Simulation summary

Compound  Symmetry  System  Theory  Mean atomic volume [A^3/atom]
Sr₂Ni₂As₂N  No. 12  -1% uniaxial strain parallel to [001]  SevenNet-l3i5 (machine-learned potential)  19.8
LuAu₂  No. 191  +3.6% uniaxial strain parallel to [0001]  PBEsol  20.4